Simulation summary

[r2SCAN+U] triclinic VTi₆O₁₂ in P1̄: atomic volume = 10.2 Å³ per atom
[r2SCAN] RaZrSi3O9 in P-6c2: Vzz at the Ra nucleus = 33.2 ×10²¹ V/m², asymmetry parameter η of the Ra EFG tensor = 0.00, Vzz at the Zr nucleus = -0.52 ×10²¹ V/m², asymmetry parameter η of the Zr EFG tensor = 0.00, absolute value of eQV_zz/h at the zirconium nucleus = 2.22 MHz, highest pure quadrupole resonance frequency of zirconium = 0.666 MHz
[r2SCAN] cubic Pd₂MnSc in Fm3̄m (remark: metallic, and in good metals electrons carry most of the heat): B/G = 4.14, longitudinal wave velocity = 4.62 km/s, S-wave velocity VS = 1.98 km/s, mean sound velocity vm = 2.23 km/s, T_Debye = 262 K, minimum lattice thermal conductivity κ_min = 0.74 W m-1 K-1
[r2SCAN shifted to the HSE06 gap] orthorhombic ScCdCsF₆ in Imma: direct absorption edge (α = 1 μm⁻¹) = 7.68 eV, calculated optical absorption onset relative to Eg = 1.05 eV, direct absorption edge (α = 10 μm⁻¹) = 8.05 eV, direct contribution to the absorption coefficient at 589 nm = 0.00 per μm, limiting efficiency of a 0.5-micrometre-thick solar cell based on the direct absorption spectrum = 0.0 %